DFT results

| Crystal | Space group | Theory | Remark | Result |
|---|---|---|---|---|
| Mo3Nb3Pt4W6 | Fmm2 | DFT (PBEsol) | - | Nb–neighbour distance averaged over the 12 closest atoms 2.814 angstrom |
| Co15Mo3NbPt3Ta2 | P1 | DFT (PBEsol) | - | Nb–neighbour distance averaged over the 12 closest atoms 2.599 angstrom |
| Co15Mo3Nb2Pt3Ta | P1 | DFT (PBEsol) | - | Nb–neighbour distance averaged over the 12 closest atoms 2.600 angstrom |
| Au10NbV | C2/m | r2SCAN meta-GGA | not the ground state | Nb–neighbour distance averaged over the 12 closest atoms 2.899 angstrom; V–neighbour distance averaged over the 12 closest atoms 2.892 angstrom |